[DFT (PBE)] ZnSnSe2 (Pm), Al substituting for Sn, 1 in 8: calculated widest gap near the Fermi level = 0.391 eV, calculated gap between filled and empty levels = 0.000 eV